{"formula": "NbPtS4", "sg": "P2/m", "xc": "rev-vdW-DF2", "average DOS within approximately ±0.4 eV of the Fermi level [states/eV per atom]": 0.514}
{"formula": "Ta2WCN2", "sg": "P1", "case": "neutral Ta vacancy (6-fold site), 36-atom cell", "xc": "GGA-PBEsol", "average DOS within approximately ±0.4 eV of the Fermi level [states/eV per atom]": 0.210}